Compound	Symmetry	Theory	Near-Fermi-level density of states (DOS, window half-width ≈ 0.2 eV) [states/eV per atom]
triclinic Hf$_{2}$Zr$_{2}$C$_{3}$	P$\bar{1}$	MS-B86bl	0.327